Calculated properties

When antipolar orthorhombic (Pbca) ZrO2 doped with 12.5 cat.% In, charge-compensated by oxygen vacancies on 3.12% of the O sites (cell and ions relaxed to zero stress, single Zr28In4O62 SQS cell) is calculated with r2SCAN+rVV10, the cell volume normalised by the number of cation sites is 33.95 Å³.

When the reaction TiCpCl3* + H* → TiCpCl2* + HCl* on Al-terminated Al3Ti(110) is calculated with harmonic transition-state theory on RPBE//rev-vdW-DF2 (remark: only an estimate, as no saddle converged), the log10 of the forward rate coefficient in s⁻¹ per surface site at 200 °C, for unit coverages of the reactants is 1.2, the log10 of the forward rate coefficient in s⁻¹ per surface site at 300 °C, for unit coverages of the reactants is 3.1, the log10 of the forward rate coefficient in s⁻¹ per surface site at 400 °C, for unit coverages of the reactants is 4.5 and the log10 of the reverse rate coefficient in s⁻¹ per surface site at 300 °C, for unit coverages of the reacting species is 8.1.

When ZnO (space group P63mc) doped with 1.2×10²¹ cm⁻³ Si (2.78% of the Zn sublattice) (non-SOC calculation, ordered array of neutral impurities, host at its undoped r2SCAN lattice constants) is calculated with HSE06 on r2SCAN geometries (remark: not checked against measurements), the carrier group velocity at the Fermi surface divided by that of the pristine host band, corrected for the array's zone folding is 1.02, the Bloch spectral weight of the unfolded band at the Fermi level E_F is 96 %, the contribution of silicon orbitals to the band on the Fermi surface (FS) is 0.7 % and the percentage contribution of the replaced atom to the undoped band at the Fermi level is 1.2 %.

We ran DD-r2SCAN on Hf-site Si next to O-site C in monoclinic hafnia in P21/c, No. 14 (ground-state configuration in each charge state) (remark: not checked against measurements) and found that its (3+/2+) CTL above the VBM is 3.15 eV, its linear pressure coefficient of ε(+3/+2) − E_VBM is -13 meV/GPa and its pressure coefficient of the (+3/+2) transition level relative to the conduction band, as depth below the CBM is 21 meV/GPa.

When (benzene)(1,3-cyclohexadiene)ruthenium adsorbed on a full inhibitor layer of bis(dimethylamino)dimethylsilane (bound by SiMe2(NMe2)2 → SiC4H12N* + C2H6N*; 1.1 per nm²) on pristine (100) surface of TiN (1.78 nm² periodic slab model) is calculated with transition-state theory on optB88-vdW//r2SCAN+rVV10 (remark: not checked against measurements; its electronic state is in doubt; with estimated vibrations), the Arrhenius E_a for molecular desorption at 250 °C is 0.77 eV, the log10 of the rate constant for non-dissociative desorption in s⁻¹ at 150 °C is 8.7, the log10 of the rate constant for non-dissociative desorption in s⁻¹ at 250 °C is 10.5 and the log10 of the rate constant for non-dissociative desorption in s⁻¹ at 350 °C is 11.7.

We ran transition-state theory on r2SCAN+rVV10 on Si2H6 adsorbed on Cl/Si0.5Ge0.5(100)-(2×1) (two Cl per dimer, one on each atom) (in-plane cell area 1.22 nm², pressure of the gas 10 Pa) (remark: not checked against measurements; a lower, reacted state exists; one random arrangement of the alloy) and found that its log10(θ) at adsorption-desorption equilibrium for the intact molecule, 250 °C, reactions ignored is -9.1.

We ran transition-state theory on ωB97M(2)//PBE0-D3(BJ) with Lindemann falloff on the gas-phase reaction AlH(CH3)F → Al(CH2)F + H2 (remark: the same calculation in ωB97M-V missed its lab check on main-group rates) and found that its log10 of the rate coefficient in s⁻¹ at 300 °C with N2 as bath gas at 100 Pa is -16.6.

We ran DD-r2SCAN on F in an interstitial position next to Ga-site Ge in wurtzite gallium(III) nitride (ground-state configuration in each charge state) (remark: the pair may not be bound; not checked against measurements) and found that its lowest eigenvalue of the elastic dipole tensor in charge state +2, with the Fermi level at the VBM (positive for lattice expansion) is 10.8 eV, its intermediate principal component of the defect elastic dipole in charge state +2, Fermi energy at the valence-band maximum, positive for a defect that expands the host is 13.3 eV and its largest principal elastic dipole component, q = +2, Fermi level referenced to and set at the VBM (positive sign for lattice dilation) is 20.2 eV.